{"compound": "4H-germanium", "system": "CB electrons", "method": "HSE06 with spin–orbit coupling", "Seebeck coefficient at 300 K (doping 1e+19 per cm³) [μV/K]": -130, "Seebeck coefficient at 300 K (doping 1e+20 per cm³) [μV/K]": -107, "Seebeck coefficient at 300 K (doping 1e+21 per cm³) [μV/K]": -37}
{"compound": "Zr59B23Al18 glass", "method": "DFT-r2SCAN", "remark": "a learned potential made the glass; the density missed its lab check", "mean coordination by solid-angle shells": 11.597, "mean bond length by solid-angle shells [Å]": 2.929}
{"compound": "SrRhIrO6", "space_group": "P312", "method": "DFT-HSE06", "sizes of the largest moments within atomic spheres (Ir) [μB]": 1.06, "sizes of the largest moments within atomic spheres (Rh) [μB]": 0.57, "sizes of the largest moments within atomic spheres (O) [μB]": 0.31}
{"compound": "FePt8Ga2", "space_group": "C2/m", "method": "r2SCAN with spin–orbit coupling", "magnetic anisotropy constant [MJ/m³]": 0.030, "magnetic anisotropy energy [meV per magnetic atom]": 0.030}
{"compound": "Ni2RhPtSi2", "space_group": "P4mm", "method": "DFT-r2SCAN", "field gradient Vzz (Pt) [×10²¹ V/m²]": -15.3, "field gradient's asymmetry (Pt)": 0.00}
{"compound": "IrMoSe4", "space_group": "P1", "method": "r2SCAN+rVV10", "mean Bader basin volume (Ir) [Å³]": 16.2, "mean Bader basin volume (Mo) [Å³]": 13.3, "mean Bader basin volume (Se) [Å³]": 24.8}
{"compound": "BaMnO2Se", "space_group": "Cmcm", "method": "r2SCAN with spin–orbit coupling", "orbital moments (spins along [0 1 −0.44], Mn) [μB]": -0.015, "orbital moments (spins along [0 1 −0.44], O) [μB]": 0.003, "orbital moments (spins along [0 1 −0.44], Se) [μB]": 0.001}
{"compound": "scheelite-type potassium tetraoxotechnetate(VII)", "space_group": "I41/a", "system": "Tc-site vanadium", "method": "r2SCAN with HSE06 band edges", "classical barrier to nonradiative capture (electron capture at charge +1) [eV]": 0.44}
{"compound": "wurtzite beryllium monoxide", "system": "Li–Li defect pair (Li_Be–Li_Be)", "method": "DFT-HSE06", "binding energy (positive if they attract) (Li_Be(0) + Li_Be(0) → Li_Be–Li_Be(0)) [eV]": 0.49}
{"compound": "TaNb4Au", "space_group": "P2/m", "method": "DFT-r2SCAN", "field gradient Vzz (Au) [×10²¹ V/m²]": 3.11, "field gradient's asymmetry (Au)": 0.59}
{"compound": "NiAuI4", "space_group": "C2/m", "method": "r2SCAN+U+rVV10", "volume [Å³ per atom]": 32.1}
{"compound": "La2ZnO4", "space_group": "Pnma", "system": "electrons", "method": "r2SCAN with spin–orbit coupling", "Seebeck coefficient at 600 K (doping 1e+21 per cm³) [μV/K]": -30}
{"compound": "W3Zr deposited on amorphous SiO2", "method": "DFT-r2SCAN", "remark": "a learned potential made the glass", "unrelaxed work of separation [J/m²]": 2.034}
{"compound": "ZnV0.25Al1.75O4", "space_group": "I41/amd", "system": "random alloy", "method": "r2SCAN+U", "formation energy [eV per atom]": -2.89}
{"compound": "In2Ti2O7", "space_group": "C2/m", "system": "Mg on In's site, in the growth that favours it most", "method": "r2SCAN with HSE06 band edges", "formation energy with Fermi level in mid gap [eV]": 0.81}
{"compound": "La2IrZn7", "space_group": "P-4m2", "system": "193Ir Mössbauer effect", "method": "DFT-r2SCAN", "quadrupole splitting (Ir) [mm/s]": 0.54, "field gradient Vzz (Ir) [×10²¹ V/m²]": 3.48, "field gradient's asymmetry (Ir)": 0.00}
{"compound": "Ni6CuZn", "space_group": "P-6m2", "method": "r2SCAN with spin–orbit coupling", "magnetic anisotropy constant [MJ/m³]": -0.056, "magnetic anisotropy energy [meV per magnetic atom]": -0.0051}
{"compound": "Li6AuSn", "space_group": "R-3m", "system": "197Au Mössbauer effect", "method": "DFT-r2SCAN", "quadrupole splitting (Au) [mm/s]": 1.46, "field gradient Vzz (Au) [×10²¹ V/m²]": 13.8, "field gradient's asymmetry (Au)": 0.00}
{"compound": "F-43m InP(100) on I-42d ZnSnP2(100), fit 3", "method": "r2SCAN+rVV10", "remark": "not checked against measurements", "valence offset (film less substrate) [eV]": -0.16, "conduction offset (film less substrate) [eV]": -0.40}
{"compound": "Ca5TaN4F2", "space_group": "Amm2", "method": "DFT-r2SCAN", "electron effective mass [electron masses]": 1.10}
{"compound": "K2Na3OsO6", "space_group": "C2/m", "method": "DFT-r2SCAN", "field gradient Vzz (Os) [×10²¹ V/m²]": 15.3, "field gradient's asymmetry (Os)": 0.42}
{"compound": "MnAsO4 (manganese(III) arsenate)", "space_group": "Cmmm", "method": "r2SCAN with spin–orbit coupling", "orbital moments (spins along [1 −0.01 0], Mn) [μB]": -0.002}
{"compound": "tugtupite (Na4BeAlSi4O12Cl)", "method": "DFT-r2SCAN", "rms displacement at 298 K (Si, c) [Å]": 0.073, "rms displacement at 298 K (Si, perpendicular to c) [Å]": 0.071, "rms displacement at 298 K (O, c) [Å]": 0.095, "rms displacement at 298 K (O, perpendicular to c) [Å]": 0.097, "rms displacement at 298 K (Cl, c) [Å]": 0.138, "rms displacement at 298 K (Cl, perpendicular to c) [Å]": 0.143}
{"compound": "Y2(CO3)3 (diyttrium tricarbonate)", "space_group": "I213", "system": "O self-interstitial (O_i)", "method": "DD-RSH-CAM", "transition level above valence band (-1/-2) [eV]": 6.38, "transition level below conduction band (-1/-2) [eV]": 4.07}